amorphous SiO2 with 2.1 OSiMe3 and 2.1 OH per nm², Hf atom (bonded to 4 Br, and to 2 O of the surface) of intact adsorbed HfBr4, coverage 0.69 per nm² / r²SCAN+rVV10 (remark: one small patch, and a learned potential made the glass; the surface is metastable, as it has a lower form) / d_min(Hf–Br) 2.48 Å / largest bonded Hf–Br distance 2.57 Å / min. Hf-O bond length (to surface) 2.29 Å / maximum Hf–O bond distance to the substrate 2.37 Å / height h above the top non-H atom of the adsorbate-free slab -1.5 Å